Calculated properties

Task: estimate the HSE06 result for a neutral S-on-Pb antisite (next to 4 S and 2 Se) in Pb4S3Se [Cmmm] (supercell size: 32 atoms).
Answer: computed maximum gap around the Fermi energy 0.847 eV and computed energy of the lowest unoccupied state relative to the highest occupied state 0.847 eV

Task: estimate the HSE06 result for a (100) film of K2CdGeSe4 (about 8 Å thick (on the ordered crystal's own axes), with S for the outermost Se).
Answer: electron affinity χ 3.53 eV

Task: estimate the HSE06 result for a (10-10) slab of AgBa2 [P-3m1] (thickness t = 4.1 Å).
Answer: electronic DOS in a window of about ±0.2 eV centered on the Fermi energy 1.628 states/eV per atom

Q: What does TASK give for a (100) slab of RhSnY2 [P21/m] (thickness t = 17.4 Å)?
A: The electronic DOS in a window of about ±0.2 eV centered on the Fermi energy is 0.523 states/eV per atom.

Task: estimate the HSE06 result for GaIn4Se2Te3 [R-3m] (remark: doubtful).
Answer: electronic DOS in a window of about ±0.2 eV centered on the Fermi energy 0.404 states/eV per atom

Task: estimate the sX-LDA result for a (100) slab of Br5InNa4 [I4/m] (thickness t = 4.8 Å).
Answer: electron affinity χ 2.61 eV

Task: estimate the WC result for NaMnCl3 [R-3].
Answer: computed band-gap energy 2.15 eV

Q: What does r2SCAN give for a (110) slab of LaNi3Zn2 [Cmcm] (thickness t = 18.4 Å)?
A: The workfunction is 3.35 eV.

Q: What does rVV10 give for a neutral S vacancy in Hf2SSe7Zr2 [P3m1] (48-site supercell, all Δμ = 0 relative to the elemental phases)?
A: The ΔEf is 4.02 eV.

Q: What does BEEF-vdW give for a (110) film of SnTi2V (film thickness ~12 Å, plane indexed on the ordered lattice) (remark: doubtful: the cells may be in different spin or electronic states, so their differences needn't come from the stated change)?
A: The workfunction is 4.61 eV.

Q: What does r2SCAN give for a neutral Ni-on-Sn antisite in HfNiRhSn [F-43m] (supercell size: 32 atoms)?
A: The electronic DOS in a window of about ±0.4 eV centered on the Fermi energy is 0.690 states/eV per atom.

Task: estimate the r2SCAN result for FHN2Zn4 [F222].
Answer: computed band-gap energy 2.00 eV